amorphous indium zinc oxide with an atomic In:Zn ratio of 1:1, O atom (bonded to 3 In and 1 Zn; to 2 In and 1 Zn without the defect; 3.24 Å from the defect) at an O vacancy (charge +2; the missing O was bonded to 2 In and 2 Zn; nearest metals In at 2.1 Å, In at 2.2 Å, Zn at 2.4 Å, Zn at 2.7 Å and Zn at 3.3 Å) by LAK on r²SCAN geometries (remark: such values missed their lab check; a learned potential made the glass) -> ¹⁷O quadrupole coupling C_Q (eQV_zz/h) 1.62 MHz
amorphous Ga2O3, O atom (bonded to 3 Ga; 3.69 Å from the defect) at an O vacancy holding two H (charge 0; as two H on metals; the missing O was bonded to 3 Ga; nearest metals Ga at 1.6 Å, Ga at 2.0 Å, Ga at 2.1 Å, Ga at 3.0 Å and Ga at 3.6 Å) by r2SCAN (remark: such values missed their lab check; a learned potential made the glass) -> ¹⁷O quadrupole coupling C_Q (eQV_zz/h) 3.96 MHz, electric-field-gradient (EFG) asymmetry η 0.51
amorphous In-Ga-Zn-O (In:Ga:Zn = 5:1:3), O atom (bonded to 3 In and 1 Zn; 3.61 Å from the defect) at an O vacancy (charge +2; the missing O was bonded to 1 In and 3 Zn; nearest metals Zn at 2.2 Å, In at 2.2 Å, Zn at 2.3 Å, Zn at 2.3 Å and In at 2.8 Å) by HSE06 on r²SCAN geometries (remark: such values missed their lab check; a learned potential made the glass) -> ¹⁷O quadrupole coupling C_Q (eQV_zz/h) 2.27 MHz
amorphous In-Ga-Zn-O (In:Ga:Zn = 1:2:1), O atom (bonded to 3 Ga; 3.79 Å from the defect) at interstitial H (charge -1; as a hydroxyl; nearest metals Zn at 2.3 Å, Zn at 2.4 Å, Ga at 2.6 Å, Zn at 2.8 Å and Ga at 3.1 Å) by r2SCAN (remark: such values missed their lab check; a learned potential made the glass; metals trap two of the electrons, and in HSE06 such forms are almost never as stable as charge +1) -> ¹⁷O quadrupole coupling C_Q (eQV_zz/h) 4.41 MHz, electric-field-gradient (EFG) asymmetry η 0.14